Relaxed structures from a DFT study of these cases:
- solid W(C5H8N2)(CO)5 (C5H8N2 has SMILES Cn1[c-][n+](C)cc1); molecular crystal, hypothetical packing copied from the Cr analogue
- gaseous W(C5H8N2)(CO)5 (C5H8N2 has SMILES Cn1[c-][n+](C)cc1); hypothetical packing copied from the Cr analogue

They can include metastable forms, forms that only their symmetry keeps from distorting, and reference structures, such as a clean host or a free molecule. Many lattices were held, and may come from another functional.

The crystal (W(C5H8N2)(CO)5), relaxed in rev-vdW-DF2 with the lattice free:
{"group": "Cc", "cell": {"a": 19.165, "b": 10.297, "c": 13.503, "beta": 113.64}, "sites": [["C", "4a", 0.0408, 0.1813, 0.5563], ["C", "4a", 0.0417, 0.3531, 0.3861], ["C", "4a", 0.0505, 0.0884, 0.3662], ["C", "4a", 0.0823, 0.1818, 0.1204], ["C", "4a", 0.1412, 0.2609, 0.9747], ["C", "4a", 0.162, 0.4276, 0.1536], ["C", "4a", 0.2123, 0.0479, 0.1261], ["C", "4a", 0.217, 0.2317, 0.3019], ["C", "4a", 0.2666, 0.2828, 0.8017], ["C", "4a", 0.2721, 0.4984, 0.0358], ["C", "4a", 0.2758, 0.0866, 0.9131], ["C", "4a", 0.3041, 0.298, 0.1537], ["C", "4a", 0.3328, 0.0143, 0.9858], ["C", "4a", 0.3843, 0.125, 0.2802], ["C", "4a", 0.3886, 0.1745, 0.9259], ["C", "4a", 0.4023, 0.411, 0.1398], ["C", "4a", 0.4146, 0.2707, 0.7335], ["C", "4a", 0.417, 0.4645, 0.893], ["C", "4a", 0.433, 0.3086, 0.2066], ["C", "4a", 0.4745, 0.018, 0.0637], ["H", "4a", 0.002, 0.4187, 0.6344], ["H", "4a", 0.0117, 0.4883, 0.5199], ["H", "4a", 0.2061, 0.2615, 0.7774], ["H", "4a", 0.2144, 0.0762, 0.8824], ["H", "4a", 0.2239, 0.4502, 0.9721], ["H", "4a", 0.2499, 0.4357, 0.5804], ["H", "4a", 0.2791, 0.3792, 0.8394], ["H", "4a", 0.2793, 0.2822, 0.7293], ["H", "4a", 0.3035, 0.4436, 0.4991], ["H", "4a", 0.3309, 0.0718, 0.5308], ["H", "4a", 0.3464, 0.1267, 0.3232], ["H", "4a", 0.3729, 0.0365, 0.2302], ["H", "4a", 0.4292, 0.489, 0.1138], ["H", "4a", 0.4438, 0.1235, 0.3392], ["H", "4a", 0.4667, 0.0795, 0.5907], ["H", "4a", 0.4918, 0.2799, 0.2508], ["N", "4a", 0.3106, 0.1835, 0.8781], ["N", "4a", 0.3241, 0.4028, 0.1077], ["N", "4a", 0.3728, 0.2411, 0.2139], ["N", "4a", 0.4005, 0.0689, 0.9926], ["O", "4a", 0.0208, 0.1474, 0.1072], ["O", "4a", 0.0809, 0.1658, 0.6467], ["O", "4a", 0.0823, 0.4318, 0.3758], ["O", "4a", 0.0947, 0.0212, 0.3513], ["O", "4a", 0.1098, 0.2761, 0.8815], ["O", "4a", 0.1469, 0.4649, 0.6645], ["O", "4a", 0.2245, 0.0616, 0.6182], ["O", "4a", 0.2275, 0.2353, 0.393], ["O", "4a", 0.3816, 0.2517, 0.6409], ["O", "4a", 0.3868, 0.4364, 0.3906], ["W", "4a", 0.1867, 0.239, 0.1382], ["W", "4a", 0.4753, 0.2978, 0.8942]]}

A free molecule (10 C, 8 H, 2 N, 5 O and 1 W atoms), relaxed in rev-vdW-DF2:
26
pbc="F F F"
H -1.025 -2.898 2.348
H 1.734 -2.788 2.046
H -2.879 -1.676 1.536
H -2.699 -1.031 -0.12
H -2.589 0.069 1.286
H 3.266 -1.43 0.864
H 2.792 0.284 0.697
H 2.682 -0.816 -0.708
O -2.264 2.761 0.925
O -0.473 3.797 -2.934
O 1.904 0.126 -3.156
O 2.185 2.939 0.439
O -2.544 -0.053 -2.669
C -1.5 2.192 0.253
C -0.359 2.877 -2.224
C 1.162 0.515 -2.345
C 1.341 2.305 -0.058
C -1.678 0.402 -2.034
C -0.401 -2.226 1.773
C 0.948 -2.172 1.626
C 0.06 -0.482 0.372
N -0.924 -1.197 1.009
N 1.212 -1.112 0.775
C -2.355 -0.938 0.918
C 2.564 -0.741 0.379
W -0.161 1.292 -0.998

A free molecule (10 C, 8 H, 2 N, 5 O and 1 W atoms), relaxed in rev-vdW-DF2:
26
pbc="F F F"
H 2.761 0.017 2.699
H 2.155 2.6 1.872
H 2.171 -2.191 1.945
H 1.195 -2.425 0.468
H 0.385 -2.228 2.049
H 0.642 2.775 -1.094
H 0.448 3.586 0.49
H -0.879 2.593 -0.175
O -0.438 1.502 -3.367
O -3.296 -1.755 -3.065
O -2.14 -2.874 0.97
O 1.026 -2.599 -2.334
O -3.38 1.346 0.146
C -0.654 0.762 -2.492
C -2.499 -1.331 -2.324
C -1.735 -2.034 0.271
C 0.259 -1.868 -1.85
C -2.545 0.65 -0.276
C 2.049 0.38 1.967
C 1.75 1.643 1.566
C 0.412 0.219 0.383
N 1.234 -0.47 1.241
N 0.756 1.529 0.609
C 1.24 -1.914 1.436
C 0.208 2.685 -0.089
W -1.125 -0.599 -1.046
